DFT results

[rev-vdW-DF2] TiReSe4, ultrathin sheet: work function = 5.3 eV
[BEEF-vdW] TaMoS2Se2, sheet, +4% uniaxial strain along a shortest lattice vector, other dimensions held (remark: doubtful): work function = 6.2 eV
[DFT-r2SCAN] NbMoTe4, ultrathin sheet: work function = 5.0 eV
[r2SCAN+rVV10] PdNb2S6, ultrathin sheet: work function = 5.8 eV
[DFT-r2SCAN] TaPtSe2Te2, ultrathin sheet (remark: doubtful): work function = 4.4 eV
[optB86b-vdW] ReMoTe4, ultrathin sheet: work function = 4.5 eV
[DFT-PBEsol] ZrSnS2Se2, sheet, +0.5% biaxial strain in its plane (remark: doubtful): work function = 6.1 eV
[DFT-PBEsol] HfZrTaS6, ultrathin sheet, in-plane ε_xx = ε_yy = +2.4% (remark: doubtful): work function = 5.3 eV
[DFT-PBEsol] VBr3, ultrathin sheet, at the lattice parameters of VCl3: work function = 5.2 eV
[DFT (LDA)] SnGeSb4Se8, sheet (remark: doubtful): work function = 5.6 eV
[rSCAN] TaS2, sheet, +2.4% uniaxial strain in its plane, at right angles to a shortest lattice vector: work function = 6.2 eV
[DFT-PBEsol] Ti2MoS6, ultrathin sheet, at the lattice parameters of W2MoS6: work function = 6.0 eV
[mBEEF] ordered NbS1.5Te0.5, ultrathin sheet (remark: doubtful): work function = 6.1 eV
[DFT-r2SCAN] ordered CdSe0.5Te0.5, ultrathin sheet: work function = 4.7 eV
[DFT-HSE06] ZrSnTeS3, sheet (remark: doubtful): work function = 5.7 eV
[r2SCAN+SOC] MoReS4, ultrathin sheet: work function = 4.6 eV
[PBEsol+D3(BJ)] Hg3Ga3Se4Te2, sheet (remark: doubtful): work function = 5.0 eV
[DFT-r2SCAN] ordered Sn0.5Ge0.5Te2, ultrathin sheet: work function = 5.3 eV
[DFT-PBEsol] K2O, ultrathin sheet, at the lattice parameters of Tl2O (remark: doubtful): work function = 1.7 eV
[DFT-PBEsol] Ge2SSe3, sheet (remark: doubtful): work function = 5.7 eV
[rev-vdW-DF2] ordered HfSe0.75Te1.25, ultrathin sheet: work function = 4.9 eV
[DFT-PBEsol] MgB12, sheet: work function = 5.8 eV
[DFT-HSE06] CrSe2, ultrathin sheet (remark: not the ground state; doubtful: this k-mesh is coarse for a metal): work function = 6.4 eV
[DFT-PBEsol] ZnIn2Te4, ultrathin sheet (remark: doubtful): work function = 5.8 eV